Simulation summary

| Formula | Symmetry | Theory | Remark | Maximum zone-center phonon frequency (no LO-TO splitting) [1/cm] |
|---|---|---|---|---|
| Ti6BP2 | P-62m | PET-OMat-S (machine-learned potential) | without LO-TO splitting | 586 |
| HfTa2NbN4 | P3m1 | DFT-PBEsol | without LO-TO splitting | 664 |
| CdZn4S2Te3 | R3m | DFT-PBEsol | without LO-TO splitting | 319 |
| CaLaPd4Ge2 | P-6m2 | PET-OMat-S (machine-learned potential) | without LO-TO splitting | 196 |
| MgZn4Se4Te | Imm2 | PET-OMat-S (machine-learned potential) | without LO-TO splitting | 312 |
| Y4Ir2Pd | R-3m | PET-MAD-S 1.6 (machine-learned potential) | without LO-TO splitting | 181 |
| Ta5Mo2 | C2/m | DFT-PBEsol | without LO-TO splitting | 224 |
| Ti2PBi | P63/mmc | DFT-PBEsol | without LO-TO splitting | 422 |